r2SCAN run on TiMoSe4, substitutional As impurity at the Se site (As_Se) (next to 1 Mo and 2 Ti) in a sheet, doped with 12.5% arsenic finished: z_max − z_min of the atomic positions = 3.344 angstrom, average distance from the dopant site to its 3 nearest neighbors = 2.561 angstrom, per-atom area change ΔA/A_0 = -0.215 %
r2SCAN run on TaNbAgS4, neutral Ta vacancy (V_Ta) in a sheet, 28 atoms/cell finished: z_max − z_min of the atomic positions = 10.39 angstrom, mean radial shift ⟨Δr⟩ of the defect's first neighbours (negative if inward) = 0.020 angstrom, maximum atomic displacement in the host lattice = 0.180 angstrom
PBEsol run on Ge2SeTe, substitutional Li impurity at the Ge site (Li_Ge) (3-fold site) in a sheet, doped with 5.56% lithium finished: z_max − z_min of the atomic positions = 3.064 angstrom, average distance from the dopant site to its 3 nearest neighbors = 2.719 angstrom, per-atom area change ΔA/A_0 = -1.322 %
r2SCAN run on Nb2CSSe, neutral Se vacancy (V_Se) in a sheet, 35 atoms/cell finished: z_max − z_min of the atomic positions = 5.775 angstrom, mean radial shift ⟨Δr⟩ of the defect's first neighbours (negative if inward) = 0.097 angstrom, maximum atomic displacement in the host lattice = 0.109 angstrom
PBEsol run on FeF2, (001) film, about 10 Å thick, with H for the outermost F finished: z_max − z_min of the atomic positions = 8.053 angstrom, substituent–host nearest-neighbor distance in the film = 1.771 angstrom
r2SCAN run on Bi2Sb2STe5, neutral Bi vacancy (next to 2 S and 4 Te) in a sheet, 20-atom cell finished: z_max − z_min of the atomic positions = 7.638 angstrom
HSE06 run on In3Ga3STe5, neutral Ga vacancy (V_Ga) (next to 1 In and 3 Te) in a sheet, 60 atoms/cell finished: z_max − z_min of the atomic positions = 5.751 angstrom, mean radial shift ⟨Δr⟩ of the defect's first neighbours (negative if inward) = -0.528 angstrom, maximum atomic displacement in the host lattice = 2.106 angstrom
r2SCAN run on ZrSeTe, neutral Te vacancy (V_Te) in a sheet, 48 atoms/cell finished: z_max − z_min of the atomic positions = 3.489 angstrom, mean radial shift ⟨Δr⟩ of the defect's first neighbours (negative if inward) = 0.377 angstrom, maximum atomic displacement in the host lattice = 0.380 angstrom